Calculated properties

1. β-Ga2O3 (C2/m) with V on 1.67% of the Ga sites (6.3×10²⁰ cm⁻³), periodic array of neutral dopants, site beside 6 O, at the undoped r2SCAN lattice, no spin-orbit coupling: LAK on r2SCAN geometries (remark: not checked against measurements) mean energy of the third-lowest minority-spin V d level in the conduction band (above the valence band edge) 6.71 eV, bottom of the third-lowest minority-spin V d level in the conduction band (above the valence band edge) 6.31 eV, top of the third-lowest minority-spin V d level in the conduction band (above the valence band edge) 7.14 eV, filling of the third-lowest minority-spin V d level in the conduction band 0.0 %, share on V of the third-lowest minority-spin V d level in the conduction band 30 %